DFT results

Q: What does r2SCAN+rVV10 and PBEsol+U give for rhombohedral MnPSe3 (R-3)?
A: The static εr is 11.4.

Task: estimate the HSE06+SOC result for mobile holes (h⁺) in cubic Zn4TeSe3 (P-43m).
Answer: Seebeck coefficient at room temperature and a carrier concentration of 1e+18 cm⁻³ 481 μV/K, Seebeck coefficient at room temperature and a carrier concentration of 1e+19 cm⁻³ 286 μV/K, Seebeck coefficient at room temperature and a carrier concentration of 1e+20 cm⁻³ 117 μV/K and Seebeck coefficient at room temperature and a carrier concentration of 1e+21 cm⁻³ 36 μV/K

Q: What does HSE06+SOC give for mobile holes (h⁺) in tetragonal CdBeSe2 (I-42d)?
A: The Seebeck coefficient at room temperature and a carrier concentration of 1e+18 cm⁻³ is 478 μV/K, the Seebeck coefficient at room temperature and a carrier concentration of 1e+19 cm⁻³ is 290 μV/K, the Seebeck coefficient at room temperature and a carrier concentration of 1e+20 cm⁻³ is 139 μV/K and the Seebeck coefficient at room temperature and a carrier concentration of 1e+21 cm⁻³ is 47 μV/K.

Task: estimate the r2SCAN+SOC result for mobile holes (h⁺) in rhombohedral CaCu4As2 (R-3m) (remark: The undoped crystal's own electrons and holes change the coefficient by 10 μV/K or more up to 10²¹ per cm³ at 300 K, up to 10²¹ at 600 K and up to 10²¹ at 900 K, and the second set's often at heavier doping and lower temperature too. Those values, of which some even have their sign reversed, hang on the overlap, and on giving electrons and holes the same relaxation time. r2SCAN can close a real gap. HSE06 gives these bands no gap).
Answer: Seebeck coefficient at 600 K and a carrier concentration of 1e+18 cm⁻³ -18 μV/K, Seebeck coefficient at 600 K and a carrier concentration of 1e+19 cm⁻³ -18 μV/K, Seebeck coefficient at 600 K and a carrier concentration of 1e+20 cm⁻³ -19 μV/K and Seebeck coefficient at 600 K and a carrier concentration of 1e+21 cm⁻³ -20 μV/K